BiSbTe<sub>3</sub> (No. 8), Cm ordered phase, 56% dissimilar pairs | PET-OMat-S+D3(BJ) (machine-learned potential) | energy relative to the Cm ordering with 41% unlike pairs 0.937 meV per atom